Within r2SCAN with HSE06's shift, non-crystalline Al–Mg–Si–O (25.2 at.% Al, 9.3 at.% Mg, 6.1 at.% Si and 59.3 at.% O) (remark: a learned potential made the glass) is found to have a calculated Tauc gap of 5.492 eV and a refractive index at 633 nm of 1.641.
non-crystalline GeSiSe (atomic ratio Ge:Si:Se = 12:15:73) was studied in r2SCAN with HSE06's shift (remark: a learned potential made the glass; this method failed a lab check: Tauc gap, between like materials), where its calculated Tauc gap equals 1.600 eV.
Within r2SCAN with HSE06's shift, amorphous Si76Zr24 oxynitride with 68% N (remark: a learned potential made the glass) is found to have a calculated Tauc gap of 3.588 eV and a refractive index at 633 nm of 2.093.
Within r2SCAN with HSE06's shift, non-crystalline SiAsTeS (atomic ratio Si:As:Te:S = 9:15:56:20) (remark: a learned potential made the glass; this method failed a lab check: Tauc gap, between like materials) is found to have a calculated Tauc gap of 0.836 eV.
Within r2SCAN with HSE06's shift, non-crystalline Ta–Hf–Al–Zr–O (17.5 at.% Ta, 5.3 at.% Hf, 4.7 at.% Al, 3.7 at.% Zr and 68.8 at.% O) (remark: a learned potential made the glass) is found to have a calculated Tauc gap of 4.844 eV and a refractive index at 633 nm of 2.048.
Within r2SCAN with HSE06's shift, non-crystalline Hf–Ti–Ta–Si–O (15.5 at.% Hf, 6.1 at.% Ti, 5.8 at.% Ta, 4.9 at.% Si and 67.6 at.% O) (remark: a learned potential made the glass) is found to have a calculated Tauc gap of 4.509 eV and a refractive index at 633 nm of 2.049.
Within r2SCAN with HSE06's shift, non-crystalline Ti–Zr–Nb–O (12.1 at.% Ti, 10.5 at.% Zr, 9.2 at.% Nb and 68.2 at.% O) (remark: a learned potential made the glass) is found to have a calculated Tauc gap of 4.148 eV and a refractive index at 633 nm of 2.279.
non-crystalline Hf–Zr–Al–O–N (14.2 at.% Hf, 12.8 at.% Zr, 8.5 at.% Al, 59.2 at.% O and 5.2 at.% N) was studied in r2SCAN with HSE06's shift (remark: a learned potential made the glass), where its calculated Tauc gap equals 4.145 eV and its refractive index at 633 nm equals 2.108.
Within r2SCAN with HSE06's shift, non-crystalline Ta–Pb–O (19.7 at.% Ta, 15.5 at.% Pb and 64.8 at.% O) (remark: a learned potential made the glass) is found to have a calculated Tauc gap of 3.927 eV and a refractive index at 633 nm of 2.188.
non-crystalline B–P–Si–O (14.7 at.% B, 9.9 at.% P, 9.6 at.% Si and 65.9 at.% O) was studied in r2SCAN with HSE06's shift (remark: a learned potential made the glass), where its calculated Tauc gap equals 7.664 eV and its refractive index at 633 nm equals 1.490.
Within r2SCAN with HSE06's shift, amorphous Nb47Ti38Si15 oxide (remark: a learned potential made the glass) is found to have a calculated Tauc gap of 4.206 eV and a refractive index at 633 nm of 2.133.
amorphous Sn54Al24Zn22 oxide was studied in r2SCAN with HSE06's shift (remark: a learned potential made the glass), where its calculated Tauc gap equals 2.694 eV and its refractive index at 633 nm equals 1.982.
amorphous Ge11Sb11Se78 was studied in r2SCAN with HSE06's shift (remark: a learned potential made the glass; this method failed a lab check: Tauc gap, between like materials), where its calculated Tauc gap equals 1.408 eV.
non-crystalline Hf–La–Sc–O (15.2 at.% Hf, 13.7 at.% La, 8.1 at.% Sc and 63 at.% O) was studied in r2SCAN with HSE06's shift (remark: a learned potential made the glass), where its calculated Tauc gap equals 5.435 eV and its refractive index at 633 nm equals 2.065.
Within r2SCAN with HSE06's shift, non-crystalline Hf–Ta–Si–O (21.3 at.% Hf, 6.8 at.% Ta, 4.2 at.% Si and 67.8 at.% O) (remark: a learned potential made the glass) is found to have a calculated Tauc gap of 5.113 eV and a refractive index at 633 nm of 2.007.
Within r2SCAN with HSE06's shift, non-crystalline GeTeSe (atomic ratio Ge:Te:Se = 14:46:40) (remark: a learned potential made the glass; this method failed a lab check: Tauc gap, between like materials) is found to have a calculated Tauc gap of 0.800 eV.
Within r2SCAN with HSE06's shift, amorphous Hf40Zr35Ta25 oxide (remark: a learned potential made the glass) is found to have a calculated Tauc gap of 4.950 eV and a refractive index at 633 nm of 2.156.
Within r2SCAN with HSE06's shift, non-crystalline GeTeSe (atomic ratio Ge:Te:Se = 33:35:32) (remark: a learned potential made the glass; this method failed a lab check: Tauc gap, between like materials) is found to have a calculated Tauc gap of 0.793 eV.
amorphous Zr36Al34Hf30 oxide was studied in r2SCAN with HSE06's shift (remark: a learned potential made the glass), where its calculated Tauc gap equals 5.374 eV and its refractive index at 633 nm equals 2.021.
non-crystalline Hf–Ti–O (29 at.% Hf, 4.3 at.% Ti and 66.7 at.% O) was studied in r2SCAN with HSE06's shift (remark: a learned potential made the glass), where its calculated Tauc gap equals 4.258 eV and its refractive index at 633 nm equals 2.143.
Within r2SCAN with HSE06's shift, non-crystalline Al–Hf–Si–O–N (29 at.% Al, 9.1 at.% Hf, 3.3 at.% Si, 38.6 at.% O and 19.9 at.% N) (remark: a learned potential made the glass) is found to have a calculated Tauc gap of 4.287 eV and a refractive index at 633 nm of 1.971.
non-crystalline Si–B–Al–O–N (28.8 at.% Si, 4 at.% B, 3.6 at.% Al, 52.8 at.% O and 10.8 at.% N) was studied in r2SCAN with HSE06's shift (remark: a learned potential made the glass), where its calculated Tauc gap equals 5.623 eV and its refractive index at 633 nm equals 1.554.
Within r2SCAN with HSE06's shift, non-crystalline Ge–Te–O (15.3 at.% Ge, 18 at.% Te and 66.7 at.% O) (remark: a learned potential made the glass) is found to have a calculated Tauc gap of 3.872 eV and a refractive index at 633 nm of 1.965.
non-crystalline Sn–In–O (21.7 at.% Sn, 13.9 at.% In and 64.3 at.% O) was studied in r2SCAN with HSE06's shift (remark: a learned potential made the glass), where its calculated Tauc gap equals 2.074 eV and its refractive index at 633 nm equals 2.118.
non-crystalline Hf–Mg–Ta–O (18.6 at.% Hf, 10.8 at.% Mg, 6.5 at.% Ta and 64.2 at.% O) was studied in r2SCAN with HSE06's shift (remark: a learned potential made the glass), where its calculated Tauc gap equals 5.054 eV and its refractive index at 633 nm equals 2.035.
non-crystalline Si–Ca–O–N (25.2 at.% Si, 17.5 at.% Ca, 36.1 at.% O and 21.2 at.% N) was studied in r2SCAN with HSE06's shift (remark: a learned potential made the glass), where its calculated Tauc gap equals 5.036 eV and its refractive index at 633 nm equals 1.795.
non-crystalline Hf–Sc–Si–O (25.9 at.% Hf, 4.8 at.% Sc, 3.4 at.% Si and 65.9 at.% O) was studied in r2SCAN with HSE06's shift (remark: a learned potential made the glass), where its calculated Tauc gap equals 5.580 eV and its refractive index at 633 nm equals 2.041.
Within r2SCAN with HSE06's shift, non-crystalline Hf–La–O–N (22.5 at.% Hf, 16.9 at.% La, 41.2 at.% O and 19.4 at.% N) (remark: a learned potential made the glass) is found to have a calculated Tauc gap of 3.484 eV and a refractive index at 633 nm of 2.309.
non-crystalline Ta–Zr–Hf–O (12.2 at.% Ta, 10.3 at.% Zr, 8.8 at.% Hf and 68.7 at.% O) was studied in r2SCAN with HSE06's shift (remark: a learned potential made the glass), where its calculated Tauc gap equals 4.889 eV and its refractive index at 633 nm equals 2.143.
Within r2SCAN with HSE06's shift, non-crystalline Al–Hf–O–N (19.6 at.% Al, 18.1 at.% Hf, 55.4 at.% O and 6.8 at.% N) (remark: a learned potential made the glass) is found to have a calculated Tauc gap of 4.753 eV and a refractive index at 633 nm of 1.957.
non-crystalline La–Sr–O (29.4 at.% La, 13.2 at.% Sr and 57.4 at.% O) was studied in r2SCAN with HSE06's shift (remark: a learned potential made the glass), where its calculated Tauc gap equals 4.365 eV and its refractive index at 633 nm equals 2.001.
non-crystalline Si–Y–O (27.3 at.% Si, 7.3 at.% Y and 65.5 at.% O) was studied in r2SCAN with HSE06's shift (remark: a learned potential made the glass), where its calculated Tauc gap equals 6.784 eV and its refractive index at 633 nm equals 1.576.